DFT results

crystal & symmetry & functional & result \\
\hline
tetragonal Zr$_2$Nb$_3$Co$_4$CuSn$_5$ & I$\bar{4}$m2, tetragonal & r²SCAN & density 8.26 g/cm³; cohesive energy 5.03 eV/atom \\
monoclinic Sc$_{12}$C$_5$S$_7$ & P2/m, monoclinic & r²SCAN & density 3.64 g/cm³; energy above competing phases -6 meV/atom; cohesive energy 6.13 eV/atom; states at Fermi level 0.18 per eV per atom \\
NaCa2Bi3 & P-62m & rev-vdW-DF2 & density 5.80 g/cm³; energy above competing phases 101 meV/atom; states at Fermi level 0.48 per eV per atom \\
monoclinic NaCuSiS$_3$ & Cc, monoclinic & r²SCAN & density 2.87 g/cm³; energy above competing phases 43 meV/atom; cohesive energy 3.91 eV/atom \\